DFT results

r2SCAN run on amorphous ternary oxide containing gallium and zinc in a mole ratio of 1 to 5, O atom (bonded to 1 Ga and 3 Zn; 2.83 Å from the defect) at an O vacancy holding two H (charge 0; as two H on metals; the missing O was bonded to 1 Ga and 3 Zn; nearest metals Ga at 1.6 Å, Zn at 2.1 Å, Zn at 2.2 Å, Zn at 3.0 Å and Zn at 3.5 Å) (remark: such values missed their lab check; a learned potential made the glass; includes a lasting rearrangement of the glass) finished: nuclear quadrupole coupling constant C_Q of ¹⁷O = 3.25 MHz, quadrupole asymmetry parameter η = 0.34
PBEsol run on vacancy-compensated Al-doped Pca2₁ HfO2, Al on 12.5% of cation sites and vacancies on 3.12% of O sites, (111) layer under equibiaxial strain of -2%, one Hf28Al4O62 special quasi-random cell, domain-wall-free switching with interchange of spacer and polar sublayers (remark: not checked against measurements; a more distorted form of the stress-free polar phase is lower; probably an upper bound) finished: polarization switching barrier = 12.5 meV per formula unit
harmonic transition-state theory on rev-vdW-DF2 run on CH3CH(CH3)OH(a) → CH3CH(CH3)O(a) + H(a) on the Ir(111) surface with a preadsorbed chlorine density of 7.8 atoms/nm², lateral cell area: 1.03 nm² (remark: this method missed its lab check on clean surfaces' barriers; the barrier may be too high, as the path starts above the reactants' lowest state; the search may have missed a lower arrangement of the layer; may be too fast, as any rise to the separated fragments isn't counted) finished: log10 of the reactive sticking probability at 300 °C, assuming no blocking by the layer = -10.9
rev-vdW-DF2 run on Ni(PF3)4 adsorbed on Ni/Si-terminated NiSi(111) precovered with 2.6 N(CH3)2 per nm², 1.54 nm² cell (remark: this method missed its lab check on clean surfaces) finished: chemisorption or physisorption energy (negative if bound) = -0.48 eV, shift in adsorption energy vs. the clean surface (positive if weaker) = 0.05 eV